crystal	space group	functional	result
K2Sb4S7	C2/c	r2SCAN+rVV10 shifted to the HSE06 gap	long-wavelength limit of the optical refractive index n∞ 2.65; ε∞ 7.03; real refractive index (589 nm) 2.94; birefringence Δn at long wavelengths 0.363; Δn(589 nm) 0.497; energy at which direct absorption first reaches 1 per micrometre 2.40 eV
YPd5Sn2 intermetallic	Immm, orthorhombic	DFT-r2SCAN	shear modulus of elasticity 33.6 GPa; Young's modulus E 92.6 GPa; Poisson ratio 0.38; density 9.42 g/cm^3; bulk modulus −V(∂P/∂V) 124 GPa; universal elastic anisotropy (AU) 1.0
C10H9NO4	P-1, triclinic	r2SCAN+rVV10	stiffness matrix element C11 16.9 GPa; stiffness matrix element C12 11.0 GPa; stiffness matrix element C13 10.5 GPa; stiffness matrix element C22 46.7 GPa; stiffness matrix element C23 20.3 GPa; stiffness matrix element C33 23.7 GPa
titanium tin selenide TiSnSe4	P2/m, monoclinic	r2SCAN+rVV10	ε′(633 nm) 4.2; Im(ε) at 633 nm 10